Simulation summary

Formula	Case	Method	Remark	Result
the gas-phase dissociation Si(CF3)⁻ → Si⁻ + CF3	-	ωB97M-V//ωB97X-D3(BJ)	not checked against measurements	dissociation energy D_0 3.41 eV
interstitial Li in a-C:H (36 at.% H)	charge state q = 0, arithmetic mean over cells	PBEsol on r2SCAN geometries	not checked against measurements; the glass is a bond-switching model; charge or spin leaves the guest in some cells	ΔE‡ for 10 Å migration from the lowest-energy site 1.25 eV
non-crystalline Si₃N₄ with 4.3 surface NH₂ and 4.3 surface NH per square nanometer	reaction [C11H19O2]* + Hf(NMe2)4 → NMe2* + [C11H19O2]Hf(NMe2)3 (Hf(NMe2)4 = tetrakis(dimethylamido)hafnium) at a full inhibitor layer of 2,2,6,6-tetramethyl-3,5-heptanedione (enol) (bound by Hthd + NH2* → C11H19O2* + NH3; 1.7 per nm²), less one molecule per cell,, 1.16 nm² periodic slab, gas held at 10 Pa	transition-state theory on ωB97M-V//r2SCAN+rVV10	not checked against measurements; from a constrained structure, not a true saddle; its edge-sharing tetrahedra may be unusually reactive; one patch of a glass that a learned potential made; other bonds change too; the reference layer relaxed to a lower form; the slab has a lower form; with estimated vibrations	log10 of the first-order rate constant for reaction of the adsorbed species, in s⁻¹, at 250 °C -44.0
unsupported 8-cation-layer ZrO₂ (011) slab cleaved from the monoclinic P21/c phase	2×1 lateral cell, bare surfaces	one-shot HSE06 on r2SCAN+rVV10 orbitals and geometries	not checked against measurements; the k-mesh can miss a band edge	IP (average of both sides) 7.06 eV; electron affinity averaged over both surfaces 1.68 eV; calculated energy gap (counting any surface states) 5.38 eV